First-principles data

We ran r2SCAN-D4//ωB97X-D3(BJ) on electron-impact cracking of BH$_{2}$(NH$_{3}$) gas to BH$_{2}$⁺ + NH$_{3}$ + 2e⁻ (remark: not checked against measurements) and found that its reaction threshold energy from thermochemistry at 0 K is 9.96 eV.
When the electron-induced heterolytic cleavage InF$_{2}$Br → InF$_{2}$⁺ + Br⁻ in the gas phase is calculated with ωB97M-V//ωB97X-D3(BJ) (remark: not checked against measurements), the reaction threshold energy from thermochemistry at 0 K is 8.83 eV.
We ran ωB97M-V//ωB97X-D3(BJ) on the gas-phase DEA channel Ta(OH)$_{3}$ + e⁻ → Ta(OH)$_{2}$ + OH⁻ (remark: not checked against measurements; a ground state's spin is unsure) and found that its reaction threshold energy from thermochemistry at 0 K is 3.52 eV.
When the reaction ZrCl$_{2}$Br(g) + e⁻ → ZrClBr(g) + Cl⁻(g) is calculated with r2SCAN-D4//ωB97X-D3(BJ) (remark: not checked against measurements), the reaction threshold energy from thermochemistry at 0 K is 1.71 eV.
We ran r2SCAN-D4//ωB97X-D3(BJ) on the electron-induced heterolytic cleavage CrO$_{3}$ → CrO$_{2}$⁺ + O⁻ in the gas phase (remark: not checked against measurements) and found that its reaction threshold energy from thermochemistry at 0 K is 13.02 eV.
When the reaction ScI$_{2}$(OH)(g) + e⁻ → ScI$_{2}$⁻(g) + OH(g) is calculated with B2GP-PLYP-D3(BJ)//ωB97X-D3(BJ) (remark: not checked against measurements), the reaction threshold energy from thermochemistry at 0 K is 3.94 eV.
When the gas-phase dissociative ionization e⁻ + FeCpMe(CO) → FeCp(CO)⁺ + CH3 + 2 e⁻ is calculated with PBE0-D3(BJ)//ωB97X-D3(BJ) (remark: not checked against measurements; a ground state's spin is unsure), the reaction threshold energy from thermochemistry at 0 K is 8.79 eV.
When the gas-phase dissociative electron attachment e⁻ + c-C5HF7 → C5HF6⁻ (SMILES F[C]1C(F)=CC(F)(F)C1(F)F) + F (parent molecule: 1,3,3,4,4,5,5-heptafluorocyclopentene) is calculated with B2GP-PLYP-D3(BJ)//ωB97X-D3(BJ) (remark: not checked against measurements), the reaction threshold energy from thermochemistry at 0 K is 2.27 eV.
When the gas-phase ion-pair formation e⁻ + InCl2(dmae) → InCl(dmae)⁺ + Cl⁻ + e⁻ (dmae: 2-dimethylaminoethoxo) is calculated with r2SCAN-D4//ωB97X-D3(BJ) (remark: not checked against measurements), the reaction threshold energy from thermochemistry at 0 K is 6.99 eV.
We ran PBE0-D3(BJ)//ωB97X-D3(BJ) on the gas-phase electron–CH$_{2}$FCl collision process yielding the CHFCl⁺ fragment ion, a neutral H atom and 2 free electrons and found that its reaction threshold energy from thermochemistry at 0 K is 12.51 eV.
When the gas-phase dissociative electron attachment e⁻ + ICN → CN + I⁻ (parent molecule: cyanogen iodide) is calculated with B2GP-PLYP-D3(BJ)//ωB97X-D3(BJ) (remark: not checked against measurements), the reaction threshold energy from thermochemistry at 0 K is 0.53 eV.
We ran CCSD(T)//ωB97X-D3(BJ) on the gas-phase ion-pair formation e⁻ + Sb(SiMe3) → Sb⁻ + SiMe3⁺ + e⁻ (remark: not checked against measurements) and found that its reaction threshold energy from thermochemistry at 0 K is 7.48 eV.
We ran PBE0-D3(BJ)//ωB97X-D3(BJ) on the gas-phase dissociative ionization e⁻ + SiH3(OEt) → SiH3⁺ + OEt + 2 e⁻ (remark: not checked against measurements; a structure keeps a stray imaginary mode) and found that its reaction threshold energy from thermochemistry at 0 K is 12.61 eV.
When the gas-phase dissociative ionization e⁻ + GaMe(NEt2) → GaMe + NEt2⁺ (rearranged) + 2 e⁻ is calculated with r2SCAN-D4//ωB97X-D3(BJ) (remark: not checked against measurements), the reaction threshold energy from thermochemistry at 0 K is 6.80 eV.
We ran r2SCAN-D4//ωB97X-D3(BJ) on electron-impact cracking of PH(SiH$_{3}$) gas to PH⁺ + SiH$_{3}$ + 2e⁻ (remark: not checked against measurements) and found that its reaction threshold energy from thermochemistry at 0 K is 13.13 eV.
We ran B2GP-PLYP-D3(BJ)//ωB97X-D3(BJ) on the gas-phase dissociative electron attachment e⁻ + GaMe2(SiCl3) → GaMe(SiCl3)⁻ + CH3 (remark: not checked against measurements) and found that its reaction threshold energy from thermochemistry at 0 K is 0.87 eV.